Calculated properties

| formula | symmetry | case | functional | remark | result |
|---|---|---|---|---|---|
| otherwise clean GaN(10-10) | - | reaction B(C2H5)3(g) + NH2* → NH(B(C2H5)2)* + C2H6(g) (exchange with a surface group; the two bonds swap partners) at a surface Ga atom, a neighbouring N bears H, 1.32 nm² cell | transition-state theory on r²SCAN+rVV10 | not checked against measurements | log10 of the rate constant of crossing the barrier in s⁻¹ (from an intermediate, 700 °C) 7.5; log10 of the rate constant of crossing the barrier in s⁻¹ (from an intermediate, 900 °C) 8.5; log10 of the rate constant of crossing the barrier in s⁻¹ (from an intermediate, 1100 °C) 9.1 |
| diamond cubic Si | Fd-3m | Ge on Si's site next to interstitial C, net spin 1 μB at charge +1 and 0 μB at charge 0 | HISS + one-dimensional multiphonon theory with HSE06 coupling | other routes probably dominate; such values missed their lab check badly, and real capture can be far faster | direct multiphonon capture cross-section at 300 K (electron capture at charge +1) 8.2e-23 cm²; direct multiphonon capture cross-section at 300 K (hole capture at charge 0) 2.3e-17 cm² |
| unsupported (110) slab of rutile TiO2 (space group P42/mnm) containing 6 cation layers | - | 2×1 surface cell, unpassivated surfaces, 1 Ca_Ti and 1 V_O per 38 Å² supercell, dopants in the central layers of the slab | r²SCAN+rVV10 | not checked against measurements | solution energy (taking up rock-salt CaO and giving off rutile TiO2) 1.580 eV per Ca; magnitude of the change on doping in the vacuum-level step 0.37 eV |
| F-covered bixbyite In2O3(111) with 3.4 F atoms per nm² | - | reaction In* + 3 F* + 3 CH3COOH(g) → In vacancy + In(CH3COO)3(g) + 3 HF(g) at a top In atom (originally bonded to 3 O and 3 F), 1.78 nm² surface cell | RPBE//r²SCAN+rVV10 | r2SCAN+rVV10 missed its lab check on which materials etch | overall reaction energy per atom removed 2.99 eV |
| the gas-phase dissociative electron attachment e⁻ + Y(NMe2)2(OH) → Y(NMe2)(OH)⁻ + NMe2 | - | - | CCSD(T)//ωB97X-D3(BJ) | not checked against measurements | thermochemical threshold energy at 0 K 2.64 eV |
| BH2F adsorbate on Rh(100) | - | - | rev-vdW-DF2 | this method missed its lab check on binding energies; some starts fell apart, so it may be short-lived | harmonic free energy of adsorption at 10 Pa (200 °C) 0.82 eV; harmonic free energy of adsorption at 10 Pa (300 °C) 0.99 eV; harmonic free energy of adsorption at 10 Pa (400 °C) 1.17 eV |
| amorphous Ga2O3 | - | Ga atom (neighbours O at 1.86, 1.91, 1.91 and 1.92 Å; nearest metal Ga at 2.82 Å; 1.78 Å from the defect) at an O vacancy with one H 2.9 Å away (charge 0; as H on metal; the missing O was bonded to 3 Ga; the metals nearest to the vacant site are Ga at 1.4 Å, Ga at 1.8 Å, Ga at 2.6 Å, Ga at 3.4 Å and Ga at 3.5 Å) | r²SCAN | not checked against measurements; a learned potential made the glass; this method's Ga and In couplings were 30 to 70% too small in two measured radicals; the isotropic part lacks core polarization; this form is never the stable one in HSE06 | isotropic ⁶⁹Ga hyperfine coupling 340 MHz; principal ⁶⁹Ga hyperfine value (smallest in size) 308 MHz; principal ⁶⁹Ga hyperfine value (middle in size) 317 MHz; principal ⁶⁹Ga hyperfine value (largest in size) 396 MHz |
| [Co(C2H3O2)(OH)(H2O)4]⁺ in aqueous solution | - | octahedral, singlet, ligand bound by 1 carboxyl O; ligand, in any protonation state: acetate | B3LYP-D4/C-PCM with no outer waters | - | highest harmonic wavenumber 3799 cm-1 |